Simulation summary

compound  symmetry  case  method  lattice thermal conductivity [W m⁻¹ K⁻¹]  isotope-pure lattice thermal conductivity (LTC) [W m⁻¹ K⁻¹]  κ<sub>L</sub> at 100 nm grain size [W m⁻¹ K⁻¹]  lattice contribution to the thermal diffusivity [mm²/s]  volumetric heat capacity at constant volume [MJ/(m³ K)]  heat-capacity-weighted anharmonic linewidth (% of frequency)
Ba<sub>2</sub>Cu<sub>7</sub>(AsO<sub>4</sub>)<sub>6</sub>  #2  calculated at 300 K  r2SCAN  1.9  1.9  1.5  0.78  2.42  3.0